DFT results

Crystal & Symmetry & Case & Functional & Result & expt. \\
\hline
cubic ordered In$_{0.25}$Al$_{0.75}$N & #215 & - & r2SCAN meta-GGA & density 4.52 g/cm³; energy above the lowest-energy combination of other phases 81 meV/atom; energy of cohesion 5.21 eV per atom & - \\
orthorhombic RuNb$_{8}$O$_{9}$ & #47 & no spin & r2SCAN meta-GGA & density 7.39 g/cm³; energy of cohesion 6.69 eV per atom; D(E$_{F}$) 0.419 per eV per atom & - \\
rhombohedral La$_{2}$NiSiO$_{6}$ & #148 & - & r2SCAN meta-GGA & density 6.90 g/cm³; energy above the lowest-energy combination of other phases 65 meV/atom; energy of cohesion 6.47 eV per atom & - \\
hexagonal Mg$_{2}$IrSi & #194 & - & r2SCAN meta-GGA & density 6.72 g/cm³; energy above the lowest-energy combination of other phases -71 meV/atom; energy of cohesion 4.45 eV per atom; D(E$_{F}$) 0.18 per eV per atom & - \\
MgCdBe2S4 & Pc & - & r2SCAN meta-GGA & density 3.15 g/cm³; energy above the lowest-energy combination of other phases 42 meV/atom; energy of cohesion 3.96 eV per atom & - \\
tetragonal TaRe$_{2}$ & #139 & - & r2SCAN meta-GGA & density 19.45 g/cm³; energy above the lowest-energy combination of other phases 178 meV/atom; energy of cohesion 7.85 eV per atom; D(E$_{F}$) 0.59 per eV per atom & - \\
hexagonal Th$_{7}$Ni$_{3}$ & #186 & - & r2SCAN meta-GGA & density 11.54 g/cm³; energy above the lowest-energy combination of other phases -3 meV/atom; energy of cohesion 5.81 eV per atom; D(E$_{F}$) 1.08 per eV per atom & - \\
orthorhombic MnAl$_{6}$ & - & - & r2SCAN meta-GGA & density 3.39 g/cm³; energy above the lowest-energy combination of other phases 16 meV/atom; energy of cohesion 3.66 eV per atom; D(E$_{F}$) 0.30 per eV per atom & density = 3.27 g/cm³ (single crystal, contains slight Zn, Zn0.03Mn0.96Al6) \\
tetragonal PbZr$_{23}$Sn$_{8}$O$_{64}$ & #111 & - & r2SCAN meta-GGA & density 6.55 g/cm³; energy above the lowest-energy combination of other phases 52 meV/atom; energy of cohesion 6.67 eV per atom & - \\
tetragonal ThNi$_{2}$Ge$_{2}$ & #139 & - & r2SCAN meta-GGA & density 9.80 g/cm³; energy of cohesion 5.32 eV per atom; D(E$_{F}$) 0.498 per eV per atom & - \\
rock-salt MnO & #225 & - & r2SCAN meta-GGA & density 5.48 g/cm³; energy above the lowest-energy combination of other phases 37 meV/atom; energy of cohesion 4.90 eV per atom & density = 5.43 g/cm³ (293 K), cohesive energy = 4.75 eV per atom (rock-salt) \\
orthorhombic SrB$_{2}$O$_{4}$ & #60 & - & r2SCAN meta-GGA & density 3.34 g/cm³; energy above the lowest-energy combination of other phases 7 meV/atom; energy of cohesion 6.56 eV per atom & - \\